Relaxed structures from a DFT study of these cases:
- an N vacancy with added H near the interface of SiO2 on GaN(1-100)
- an N vacancy near the interface of SiO2 on GaN(1-100)

They can include metastable forms and reference structures, such as a clean host or a free molecule. Learned potentials proposed many of the starting structures, and made any amorphous part.

A periodic cell (Ga80H5N79O70Si35, charge +1, net moment 1 μB), relaxed in r2SCAN:
269
Lattice="12.7344 0 0 0 10.3688 0 -0.7418 0.9081 25.2844" pbc="T T T"
N 10.903 4.687 0.42
Ga 10.907 2.713 0.591
N 4.574 4.808 0.614
Ga 1.389 8.04 0.595
N 1.455 10.034 0.607
Ga 1.402 2.792 0.707
N 7.72 4.589 0.691
N 1.396 4.739 0.673
Ga 10.933 7.929 0.659
Ga 7.739 7.993 0.681
N 10.845 9.88 0.662
Ga 4.593 2.859 0.805
Ga 4.548 8.027 0.769
N 4.617 9.986 0.82
Ga 7.729 2.678 0.944
N 7.694 9.96 0.9
Ga 12.515 0.227 1.502
Ga 9.341 5.344 1.538
Ga 12.483 5.415 1.47
N 12.507 2.175 1.582
Ga 6.171 5.402 1.634
Ga 2.974 5.466 1.58
N 9.341 7.292 1.623
N 12.553 7.366 1.59
Ga 9.338 0.194 1.725
Ga 2.986 0.261 1.69
N 9.404 2.137 1.724
N 2.984 2.212 1.69
N 6.155 7.344 1.667
N 2.92 7.407 1.657
Ga 6.144 0.24 1.831
N 6.111 2.179 1.835
Ga 12.508 2.808 3.416
N 2.974 4.792 3.427
N 9.35 4.754 3.416
N 12.506 4.769 3.351
Ga 12.533 7.992 3.42
N 12.525 9.954 3.381
Ga 2.969 2.836 3.502
Ga 9.371 2.803 3.516
N 6.154 4.779 3.482
Ga 2.943 8.005 3.486
Ga 6.157 7.976 3.502
Ga 9.348 7.951 3.456
N 9.347 9.908 3.528
N 2.964 9.961 3.501
Ga 6.149 2.83 3.603
N 6.146 9.924 3.609
Ga 1.355 5.41 4.328
Ga 10.945 5.401 4.337
Ga 1.351 0.232 4.365
Ga 7.766 0.206 4.447
Ga 10.959 0.204 4.375
N 1.356 2.187 4.381
N 7.775 2.165 4.448
N 10.959 2.16 4.414
Ga 4.552 5.421 4.386
Ga 7.768 5.4 4.377
N 7.76 7.344 4.411
N 10.956 7.349 4.384
N 1.358 7.36 4.406
N 4.541 7.365 4.412
Ga 4.538 0.226 4.451
N 4.538 2.18 4.46
Ga 1.362 2.815 6.212
Ga 10.939 2.809 6.232
N 1.367 4.771 6.189
N 4.567 4.773 6.232
N 7.763 4.762 6.226
N 10.936 4.765 6.198
Ga 1.37 7.999 6.233
Ga 4.552 7.997 6.245
Ga 7.756 7.989 6.239
Ga 10.953 7.989 6.219
N 10.947 9.941 6.224
N 1.364 9.953 6.214
Ga 4.554 2.82 6.268
Ga 7.767 2.809 6.264
N 4.541 9.946 6.274
N 7.756 9.939 6.277
N 2.949 2.174 7.146
Ga 2.96 5.408 7.117
Ga 6.17 5.404 7.142
Ga 9.354 5.397 7.14
Ga 12.518 5.405 7.129
N 9.363 7.349 7.148
Ga 12.523 10.586 7.147
N 6.163 2.174 7.166
N 9.356 2.171 7.187
N 12.518 2.171 7.158
N -0.201 7.356 7.195
N 2.956 7.361 7.18
N 6.151 7.354 7.159
Ga 2.942 10.59 7.156
Ga 6.146 10.586 7.152
Ga 9.36 10.584 7.151
Ga -0.226 2.813 8.975
Ga 2.963 2.811 8.961
Ga 6.168 2.818 8.987
Ga 9.34 2.809 9.018
N -0.22 4.773 8.985
N 2.973 4.769 8.958
N 6.184 4.77 8.995
N 9.351 4.76 8.994
Ga -0.186 7.999 9.03
Ga 2.974 8.007 9.01
Ga 6.149 7.994 8.986
Ga 9.354 7.998 8.961
N -0.217 9.942 8.991
N 2.939 9.95 8.998
N 6.135 9.943 8.98
N 9.35 9.95 8.994
N 1.366 2.152 9.86
N 4.566 2.165 9.866
N 10.933 2.179 9.95
Ga 1.389 5.418 9.864
Ga 4.574 5.414 9.868
Ga 7.776 5.382 9.944
Ga 10.923 5.382 9.928
N 7.767 7.335 9.867
N 10.949 7.34 9.942
Ga 1.353 10.565 9.938
Ga 4.542 10.576 9.898
Ga 7.726 10.602 9.863
Ga 10.945 10.595 9.908
N 7.741 2.189 9.96
N 1.409 7.37 10.035
N 4.554 7.366 9.958
Ga 1.378 2.799 11.641
Ga 7.748 8.003 11.649
Ga 4.56 2.82 11.662
N 1.403 4.788 11.675
N 4.585 4.779 11.682
Ga 10.824 8.043 11.698
N 4.51 9.943 11.725
N 7.693 9.947 11.662
N 10.925 9.943 11.742
Ga 7.711 2.818 11.815
Ga 10.941 2.791 11.788
N 7.812 4.761 11.826
N 10.899 4.766 11.793
Ga 4.598 8.009 11.803
N 1.336 9.923 11.786
Ga 1.564 8.04 11.866
N 2.959 2.21 12.532
Ga -0.186 5.2 12.631
Ga 3.004 5.391 12.632
N 6.236 7.298 12.616
Ga 9.277 10.578 12.571
N -0.169 2.12 12.659
N 6.094 2.116 12.725
N 9.33 2.132 12.658
Ga 6.158 5.337 12.681
O -0.183 7.22 12.68
N 9.318 7.399 12.683
Ga 6.116 10.524 12.666
Ga 2.946 10.608 12.724
Ga 9.363 5.41 12.864
Ga -0.253 10.431 12.899
N 3.076 7.375 13.017
H -0.262 7.445 13.63
H 9.346 2.381 13.65
Si 2.926 2.867 14.171
O -0.088 4.396 14.232
O 6.086 4.359 14.225
O 2.955 4.455 14.15
O 6.042 9.506 14.182
O 9.052 9.795 14.178
H 2.804 10.268 14.195
Si 0.073 2.796 14.261
Si 5.788 2.79 14.348
Si 6.312 7.935 14.263
Si 9.165 8.194 14.271
O 9.66 5.17 14.659
O 1.537 2.329 14.805
O 4.291 2.338 14.829
Si 3.541 7.542 14.817
O 5.101 7.056 14.908
O 7.782 7.579 14.891
O 10.623 7.978 14.943
O 11.7 2.066 15.167
Si 11.7 9.261 15.183
O 6.66 2.026 15.439
O 2.554 6.574 15.644
O 3.643 8.955 15.637
O 0.077 8.31 15.945
Si 9.603 4.674 16.201
O 8.495 3.518 16.26
Si 11.532 2.45 16.738
Si 7.366 2.531 16.792
O 10.967 3.959 16.752
O 10.613 1.273 17.326
Si 2.517 6.448 17.278
Si 3.72 9.125 17.272
O 7.979 1.173 17.385
O 9.252 5.751 17.359
O 0.242 2.4 17.453
Si -0.127 7.84 17.517
O 2.487 10.139 17.59
O 3.038 5.031 17.82
O 1.001 6.716 17.778
O 3.51 7.605 17.82
O 6.468 3.253 17.926
O 11.175 7.292 17.953
O 5.062 9.637 18.031
Si 9.313 1.057 18.253
O 0.053 9.234 18.309
Si 9.912 6.532 18.619
Si 1.417 9.928 18.797
O 9.321 9.961 18.866
Si 0.548 2.405 19.048
O 8.758 7.51 19.181
Si 3.045 4.261 19.25
O 9.352 2.245 19.358
Si 5.848 2.823 19.37
O 4.306 3.278 19.353
O 1.69 3.443 19.395
O 1.048 0.942 19.518
O 5.987 1.241 19.519
Si 5.581 10.063 19.537
O 11.931 2.864 19.778
O 2.119 8.85 19.75
O 10.434 5.679 19.919
Si 8.543 8.952 19.859
O 6.941 9.253 19.959
Si 10.548 2.398 20.455
O 3.034 5.29 20.485
O 4.346 9.954 20.604
O 6.617 3.443 20.658
O 10.796 0.927 21.03
Si 3.104 8.975 21.013
O 8.221 5.441 21.198
O 5.533 5.73 21.169
Si 9.809 5.143 21.331
O 3.848 7.614 21.343
O 9.376 9.066 21.267
O 10.092 3.553 21.474
Si 6.787 4.787 21.533
Si 3.989 6.046 21.521
O 12.057 9.025 21.758
Si 10.672 9.894 21.822
O 2.054 9.321 22.17
O 10.416 5.793 22.716
Si 0.56 9.357 22.793
O 3.523 5.709 23.057
O 0.263 10.933 23.136
O 6.757 4.644 23.152
O 10.519 10.366 23.355
O 8.21 11.033 23.823
O 2.61 0.912 23.859
O 8.293 6.586 23.949
O 5.42 11.055 23.885
Si 9.9 6.461 24.111
O 5.637 6.77 24.103
O 0.547 8.462 24.134
Si 6.922 5.824 24.241
Si 9.742 1.015 24.298
Si 1.079 1.316 24.276
Si 4.041 6.566 24.332
O 10.099 2.579 24.362
O 0.787 2.881 24.379
O 10.46 7.917 24.388
Si 6.855 1.152 24.542
Si 4.026 1.294 24.501
O 4.091 2.888 24.545
O 3.469 8.045 24.493
H 7.041 8.7 24.459
O 6.945 2.724 24.666
H 0.682 5.968 24.985

A periodic cell (Ga80H5N79O70Si35, charge +2), relaxed in r2SCAN:
269
Lattice="12.7344 0 0 0 10.3688 0 -0.7418 0.9081 25.2844" pbc="T T T"
N 10.885 4.694 0.411
Ga 10.906 2.721 0.576
N 4.565 4.843 0.62
Ga 10.934 7.928 0.632
Ga 1.394 8.045 0.603
N 10.855 9.882 0.637
N 1.465 10.033 0.598
Ga 1.404 2.797 0.674
N 7.702 4.612 0.684
N 1.393 4.749 0.665
Ga 7.738 8.018 0.683
Ga 4.592 2.886 0.792
Ga 4.55 8.064 0.798
N 4.622 10.018 0.825
Ga 7.733 2.701 0.935
N 7.7 9.987 0.896
Ga 12.521 0.238 1.48
Ga 9.331 5.362 1.527
Ga 12.477 5.424 1.454
N 12.512 2.188 1.57
Ga 6.165 5.43 1.635
Ga 2.965 5.485 1.585
N 9.343 7.311 1.622
N 12.547 7.375 1.586
Ga 9.351 0.21 1.708
Ga 2.986 0.286 1.683
N 2.981 2.237 1.682
N 9.408 2.155 1.72
N 2.92 7.425 1.678
N 6.16 7.373 1.684
Ga 6.15 0.27 1.826
N 6.113 2.209 1.828
N 12.508 4.793 3.349
Ga 12.514 2.83 3.401
N 2.972 4.819 3.437
N 9.351 4.781 3.416
Ga 12.534 8.014 3.413
N 12.532 9.978 3.375
Ga 9.379 2.828 3.506
Ga 2.97 2.863 3.492
N 6.156 4.811 3.491
Ga 2.944 8.034 3.497
Ga 6.163 8.007 3.513
Ga 9.356 7.976 3.451
N 9.358 9.934 3.524
N 2.97 9.991 3.503
Ga 6.154 2.861 3.594
N 6.155 9.956 3.611
Ga 1.353 5.44 4.328
Ga 10.95 5.43 4.331
Ga 7.777 0.239 4.438
Ga 10.969 0.234 4.366
Ga 1.355 0.261 4.358
Ga 4.546 0.26 4.444
N 1.359 2.217 4.384
N 7.782 2.198 4.447
N 10.968 2.19 4.415
Ga 7.774 5.432 4.375
Ga 4.551 5.454 4.388
N 1.356 7.391 4.423
N 4.544 7.399 4.431
N 7.769 7.377 4.424
N 10.962 7.379 4.397
N 4.542 2.213 4.457
Ga 10.952 2.85 6.224
Ga 1.371 2.856 6.206
N 1.368 4.811 6.203
N 4.566 4.815 6.244
N 7.773 4.805 6.237
N 10.948 4.806 6.207
Ga 1.375 8.036 6.245
Ga 7.767 8.028 6.245
Ga 10.964 8.027 6.225
N 1.374 9.992 6.223
N 10.961 9.981 6.232
Ga 4.564 2.862 6.257
Ga 7.777 2.851 6.255
Ga 4.557 8.036 6.257
N 4.555 9.985 6.277
N 7.77 9.979 6.28
Ga -0.199 0.263 7.142
Ga 2.96 0.265 7.14
Ga 6.161 0.263 7.147
Ga 9.37 0.262 7.138
N 2.96 2.217 7.148
Ga -0.21 5.449 7.142
Ga 9.367 5.443 7.141
Ga 2.959 5.454 7.126
Ga 6.174 5.451 7.137
N -0.206 2.216 7.172
N 6.174 2.218 7.165
N 9.369 2.216 7.19
N -0.192 7.403 7.233
N 2.957 7.406 7.215
N 6.159 7.401 7.177
N 9.377 7.395 7.171
Ga 2.989 2.87 8.949
Ga -0.207 2.871 8.977
Ga 6.183 2.874 8.975
Ga 9.351 2.872 9.006
N -0.211 4.828 9.02
N 2.963 4.827 8.984
N 6.182 4.827 8.995
N 9.371 4.822 9.011
Ga 2.983 8.049 9.047
Ga 6.16 8.048 8.998
Ga 9.369 8.045 8.979
N -0.196 10 9.018
N 2.975 9.992 8.996
N 6.158 9.996 8.987
N 9.361 9.999 9.001
Ga -0.172 8.05 9.063
N 1.395 2.209 9.868
N 4.585 2.221 9.868
Ga 7.775 5.447 9.923
Ga 1.387 5.488 9.902
Ga 4.575 5.472 9.871
N 7.782 7.401 9.888
Ga 1.415 10.622 9.889
Ga 4.572 10.633 9.898
Ga 7.74 10.666 9.866
Ga 10.935 10.657 9.868
N 10.947 2.237 9.963
N 7.759 2.25 9.954
Ga 10.936 5.45 9.955
N 4.565 7.423 9.992
N 10.968 7.407 10
N 1.408 7.434 10.123
Ga 1.463 2.921 11.621
Ga 4.6 2.886 11.658
N 4.579 4.844 11.686
N 1.391 4.885 11.738
Ga 7.774 8.085 11.663
N 4.544 9.997 11.726
N 7.735 10.027 11.676
Ga 7.728 2.894 11.797
Ga 10.929 2.91 11.776
N 7.793 4.834 11.788
Ga 4.612 8.065 11.84
Ga 10.872 8.067 11.775
N 1.409 9.944 11.801
N 10.947 9.992 11.777
N 10.897 4.861 11.852
Ga 1.552 8.037 12.001
Ga -0.181 10.716 12.371
N 3.002 2.259 12.534
N -0.112 2.211 12.577
N 6.265 7.386 12.638
Ga 9.291 10.681 12.61
N 6.131 2.192 12.72
N 9.355 2.227 12.662
Ga 3.03 5.432 12.687
Ga 6.161 5.429 12.661
N 9.332 7.499 12.745
Ga 6.147 10.602 12.671
Ga -0.192 5.212 12.755
Ga 3.027 10.662 12.753
Ga 9.285 5.492 12.855
O -0.274 7.365 13.055
N 3.089 7.391 13.125
H 9.36 2.496 13.651
Si 2.976 2.876 14.19
O 2.894 4.46 14.181
O 5.998 4.472 14.189
O 6.036 9.6 14.191
O 9.087 9.923 14.214
H 2.887 10.277 14.21
Si 0.15 2.645 14.273
Si 5.833 2.892 14.334
O -0.076 4.223 14.285
Si 6.338 8.034 14.286
Si 9.158 8.336 14.327
H 11.286 5.801 14.476
O 9.13 5.146 14.63
Si 11.804 7.135 14.69
O 1.623 2.225 14.807
O 4.36 2.374 14.83
O 5.194 7.106 14.95
Si 3.617 7.502 14.943
O 11.842 1.675 15.029
O 7.793 7.731 14.955
O 10.563 8.063 15.078
O 6.813 2.248 15.401
O 3.667 8.944 15.702
O 0.137 7.252 15.837
O 2.842 6.458 15.89
O 10.174 3.294 16.073
Si 9.263 4.634 16.159
Si 11.239 2.17 16.468
O 7.871 4.147 16.796
Si 7.197 2.69 16.916
O 10.621 0.889 17.202
O 9.871 5.687 17.23
O 8.068 1.412 17.309
O -0.304 2.841 17.309
Si 3.911 9.197 17.314
Si 2.823 6.417 17.54
Si 0.13 7.562 17.469
O 0.477 9.133 17.5
O 2.823 10.345 17.663
O 6.059 2.893 18.017
O 1.281 6.572 18.016
O 3.638 7.741 17.986
O 5.318 9.637 17.992
Si 9.331 1.014 18.184
O 3.48 5.104 18.2
O 11.5 7.304 18.26
Si 1.441 10.026 18.446
Si 10.156 6.471 18.635
Si 0.341 2.557 18.775
O 0.71 0.998 18.887
O 1.617 3.484 18.886
O 9.082 9.981 18.858
O 8.93 7.445 19.036
O 9.584 2.256 19.189
Si 3.045 4.01 19.341
Si 5.645 2.524 19.537
O 4.051 2.763 19.493
Si 5.646 9.821 19.606
O 1.805 9.091 19.683
Si 8.569 8.813 19.829
O 6.028 0.999 19.864
O 12.037 2.93 19.935
O 10.425 5.556 19.954
O 6.955 8.936 20.024
Si 10.615 2.363 20.442
O 4.316 9.512 20.499
O 6.373 3.412 20.686
O 2.97 4.671 20.805
O 3.232 7.209 20.845
Si 2.895 8.771 20.822
O 10.816 0.852 20.939
O 8.116 5.335 21.133
O 5.381 5.768 21.183
O 9.445 8.963 21.203
Si 9.709 5.037 21.33
O 9.99 3.442 21.464
Si 6.635 4.78 21.51
Si 3.784 5.867 21.501
O 12.069 8.963 21.768
Si 10.697 9.846 21.787
O 2.067 9.134 22.15
O 10.315 5.711 22.707
Si 0.583 9.278 22.791
O 6.658 4.674 23.136
O 3.425 5.818 23.09
O 0.308 10.866 23.111
O 10.514 10.38 23.298
O 2.629 0.891 23.84
O 8.213 11.041 23.814
O 8.254 6.59 23.932
O 5.43 11.08 23.883
Si 9.86 6.445 24.091
O 5.609 6.813 24.107
Si 6.876 5.843 24.227
O 0.545 8.42 24.158
Si 9.751 1.02 24.268
Si 1.094 1.288 24.251
Si 4.016 6.63 24.347
O 10.113 2.582 24.351
O 0.786 2.851 24.36
O 10.435 7.902 24.358
Si 6.865 1.177 24.534
Si 4.031 1.307 24.493
O 4.078 2.903 24.537
O 3.465 8.114 24.518
H 7.041 8.715 24.463
O 6.969 2.751 24.654
H 0.685 5.997 24.982

A periodic cell (Ga80H5N79O70Si35, charge +2), relaxed in r2SCAN:
269
Lattice="12.7344 0 0 0 10.3688 0 -0.7418 0.9081 25.2844" pbc="T T T"
N 10.887 4.714 0.426
Ga 10.904 2.74 0.583
N 4.567 4.856 0.63
Ga 10.933 7.948 0.643
Ga 1.392 8.061 0.608
N 10.853 9.9 0.637
N 1.462 10.05 0.603
Ga 1.403 2.814 0.68
N 7.706 4.629 0.695
N 1.392 4.766 0.674
Ga 7.736 8.034 0.69
Ga 4.59 2.901 0.799
Ga 4.548 8.077 0.799
N 4.619 10.031 0.829
Ga 7.73 2.717 0.942
N 7.697 10.002 0.902
Ga 12.519 0.256 1.484
Ga 9.331 5.38 1.54
Ga 12.477 5.442 1.466
N 12.51 2.206 1.576
Ga 6.165 5.445 1.646
Ga 2.965 5.501 1.592
N 9.342 7.329 1.629
N 12.546 7.394 1.595
Ga 9.349 0.227 1.711
Ga 2.984 0.301 1.687
N 9.406 2.172 1.726
N 2.979 2.253 1.688
N 2.919 7.441 1.682
N 6.157 7.388 1.69
Ga 6.147 0.285 1.83
N 6.11 2.224 1.836
Ga 12.511 2.848 3.407
N 2.969 4.836 3.446
N 9.347 4.799 3.428
N 12.505 4.811 3.36
Ga 12.531 8.032 3.421
N 12.528 9.996 3.379
Ga 9.374 2.846 3.513
Ga 2.966 2.88 3.498
N 6.151 4.827 3.503
Ga 6.158 8.023 3.518
Ga 9.352 7.994 3.459
Ga 2.941 8.051 3.502
N 2.966 10.008 3.507
N 9.354 9.952 3.527
Ga 6.149 2.878 3.601
N 6.149 9.972 3.614
Ga 10.946 5.448 4.342
Ga 1.35 5.458 4.338
Ga 1.352 0.279 4.361
Ga 4.542 0.277 4.448
Ga 7.771 0.256 4.44
Ga 10.964 0.252 4.369
N 1.355 2.235 4.389
N 10.963 2.208 4.42
Ga 7.768 5.45 4.386
Ga 4.545 5.471 4.4
N 1.353 7.409 4.429
N 4.539 7.416 4.439
N 7.765 7.394 4.43
N 10.958 7.397 4.403
N 4.537 2.231 4.466
N 7.777 2.215 4.453
Ga 1.365 2.875 6.212
Ga 10.944 2.869 6.229
N 1.362 4.83 6.213
N 7.764 4.823 6.249
N 10.942 4.824 6.218
Ga 10.958 8.046 6.23
N 1.369 10.011 6.225
N 10.953 10 6.234
Ga 4.557 2.88 6.266
Ga 7.768 2.869 6.261
N 4.555 4.834 6.26
Ga 7.759 8.045 6.251
Ga 1.371 8.055 6.25
Ga 4.549 8.053 6.265
N 4.551 10.003 6.281
N 7.76 9.996 6.28
Ga -0.205 0.281 7.142
Ga 2.956 0.284 7.142
Ga 9.359 0.279 7.137
Ga 2.947 5.473 7.146
Ga 6.155 0.28 7.152
N 2.952 2.238 7.157
N 6.167 2.236 7.173
N 9.361 2.234 7.193
N 12.522 2.235 7.175
Ga 6.164 5.468 7.152
Ga 9.361 5.462 7.151
Ga 12.52 5.47 7.151
N -0.198 7.423 7.236
N 2.949 7.424 7.224
N 6.152 7.418 7.184
N 9.371 7.412 7.174
Ga -0.216 2.896 8.978
Ga 2.978 2.895 8.957
Ga 6.173 2.891 8.984
Ga 9.338 2.894 9.008
N -0.219 4.85 9.029
N 6.169 4.844 9.013
N 9.364 4.843 9.024
N 2.941 4.851 9.012
Ga 6.15 8.066 9.004
Ga 9.363 8.06 8.981
N -0.203 10.02 9.014
N 2.971 10.011 8.993
N 6.153 10.014 8.993
N 9.345 10.014 8.993
Ga -0.177 8.069 9.066
Ga 2.97 8.066 9.056
Ga 10.918 10.682 9.847
N 1.382 2.237 9.871
N 4.573 2.24 9.874
Ga 1.36 5.508 9.943
Ga 4.558 5.491 9.89
Ga 7.767 5.464 9.935
N 7.773 7.417 9.89
Ga 1.412 10.65 9.877
Ga 4.565 10.651 9.899
Ga 7.735 10.681 9.875
N 7.751 2.266 9.963
N 10.935 2.258 9.952
Ga 10.936 5.466 9.972
N 4.555 7.44 9.998
N 10.963 7.425 10.003
N 1.397 7.453 10.138
Ga 1.444 2.915 11.635
Ga 4.584 2.907 11.663
N 4.552 4.864 11.71
Ga 7.77 8.096 11.664
N 4.543 10.01 11.726
N 7.728 10.039 11.689
N 10.906 10.047 11.734
Ga 7.712 2.907 11.806
Ga 10.904 2.882 11.772
N 7.785 4.847 11.807
N 1.342 4.895 11.793
Ga 4.599 8.078 11.843
Ga 10.867 8.132 11.76
N 1.425 9.993 11.764
N 10.895 4.839 11.857
Ga 1.529 8.092 12.01
Ga -0.194 10.686 12.344
N 2.993 2.274 12.537
N -0.132 2.184 12.588
N 6.256 7.4 12.635
Ga 9.277 10.687 12.632
N 6.112 2.208 12.722
N 9.331 2.232 12.681
Ga 3.001 5.447 12.722
Ga 6.147 5.445 12.67
N 9.34 7.496 12.722
Ga 6.136 10.616 12.673
Ga 3.021 10.679 12.74
Ga -0.235 5.035 12.862
Ga 9.301 5.493 12.852
O -0.26 7.867 13.045
N 3.074 7.413 13.133
H 9.349 2.519 13.664
Si 2.946 2.871 14.197
O 2.811 4.452 14.201
O 6 4.484 14.2
H 11.653 5.939 14.2
O 6.064 9.615 14.198
O 9.176 9.878 14.225
H 2.891 10.264 14.19
Si 0.127 2.523 14.306
Si 5.815 2.904 14.337
Si 6.343 8.045 14.281
Si 9.176 8.288 14.318
O -0.171 4.084 14.403
O 9.366 5.157 14.635
Si 11.943 7.336 14.569
O 1.622 2.151 14.802
O 4.34 2.4 14.835
O 5.19 7.13 14.947
Si 3.616 7.533 14.941
O 7.796 7.706 14.935
O 11.838 1.527 15.056
O 10.547 7.91 15.086
O 6.78 2.23 15.397
O 3.669 8.969 15.713
O 0.198 7.386 15.787
O 2.85 6.474 15.876
O 10.25 3.243 16.134
Si 9.371 4.608 16.159
Si 11.296 2.091 16.502
O 7.923 4.144 16.675
Si 7.25 2.696 16.878
O 8.143 1.42 17.223
O 10.678 0.863 17.318
O -0.18 2.731 17.269
O 9.91 5.632 17.287
Si 3.919 9.206 17.328
Si 0.134 7.618 17.44
Si 2.817 6.431 17.523
O 0.472 9.189 17.528
O 2.837 10.353 17.696
O 6.176 2.922 18.039
O 1.268 6.599 17.972
O 3.642 7.743 17.983
O 5.33 9.635 18.004
Si 9.323 1.016 18.205
O 3.465 5.115 18.183
O 11.498 7.34 18.212
Si 1.463 10.029 18.492
Si 10.184 6.484 18.647
Si 0.378 2.536 18.784
O 1.633 3.487 18.933
O 9.011 9.989 18.859
O 0.772 0.995 19.01
O 8.943 7.448 19.037
O 9.506 2.257 19.227
Si 3.075 4.018 19.336
O 4.107 2.789 19.445
Si 5.699 2.538 19.535
Si 5.654 9.825 19.619
O 1.823 9.039 19.686
O 11.992 2.947 19.85
Si 8.558 8.807 19.838
O 6.055 1.003 19.858
O 10.477 5.612 19.99
O 6.943 8.916 20.051
Si 10.6 2.377 20.427
O 4.317 9.537 20.509
O 6.401 3.413 20.71
O 3.024 4.672 20.804
Si 2.911 8.771 20.84
O 10.83 0.866 20.922
O 3.273 7.217 20.878
O 8.15 5.345 21.137
O 5.421 5.777 21.197
O 9.452 8.977 21.199
Si 9.745 5.062 21.345
O 10.029 3.466 21.467
Si 6.672 4.787 21.523
Si 3.824 5.868 21.515
O 12.071 8.98 21.771
Si 10.701 9.866 21.781
O 2.069 9.152 22.154
O 10.331 5.726 22.733
Si 0.585 9.295 22.796
O 6.695 4.69 23.148
O 3.449 5.807 23.101
O 0.307 10.882 23.116
O 10.508 10.41 23.287
O 2.627 0.907 23.844
O 8.208 11.058 23.819
O 8.263 6.619 23.947
O 5.427 11.093 23.887
Si 9.868 6.467 24.108
O 5.616 6.823 24.115
Si 6.89 5.863 24.239
O 0.548 8.437 24.163
Si 9.748 1.04 24.268
Si 1.092 1.304 24.256
O 10.105 2.603 24.357
O 0.783 2.868 24.366
Si 4.024 6.636 24.356
O 10.445 7.925 24.369
Si 6.861 1.191 24.54
Si 4.028 1.322 24.497
O 4.075 2.918 24.544
O 3.468 8.119 24.52
H 7.036 8.732 24.47
O 6.959 2.764 24.663
H 0.683 6.016 24.992
